Na3W2Br9 (space group Cm) / r2SCAN+rVV10 / magnetic moment: 0.00 μB/atom
LaSbSe (space group P4/nmm) / DFT (PBE) / magnetic moment: 0.00 μB/atom
W3Ir (space group Pm-3n) / DFT (PBE) / magnetic moment: 0.00 μB/atom
orthorhombic CaH2 / DFT (PBE) / magnetic moment: 0.00 μB/atom